Computed values

## CuSnNb3S6 [P63]
hybrid DFT (HSE06) results
theoretical Eg: 0.35 eV

## YZr2N3 [I4/mmm, tetragonal], spin-orbit: if heavy
r²SCAN with the coupling to phonons results
Sommerfeld constant from r2SCAN with any spin-orbit coupling correction included: 6.79 mJ/(mol K²)

## AcGaO3 [R-3c, rhombohedral], (10-14)-oriented surface
DFT (r2SCAN) results
VBM depth below vacuum: 6.20 eV

## TbNiGeH2 [P6_3/mmc, hexagonal]
DFT (r2SCAN) results
G-modulus: 74 GPa
tensile modulus: 183 GPa

## W2ReC3 [R32, rhombohedral]
Meep, on r²SCAN results
365 nm extinction ratio as a wire-grid polarizer: 55.7 dB
transmission of the wire grid at 365 nm: 59 %

## YRe4Si2 [Cmmm]
r²SCAN+rVV10 results
ρ_calc: 12.86 g cm⁻³
formation energy ΔEcp relative to the most competing phases: 38 meV/atom
energy of cohesion: 7.04 eV/atom
electronic DOS g(EF): 0.64 per eV per atom

## In4As3Te [I-42m, tetragonal]
r²SCAN+rVV10 results
bulk modulus: 46 GPa

## Ag3TaTe4 [P-43m, cubic]
DFT (r2SCAN) results
enthalpy of formation: -0.27 eV/atom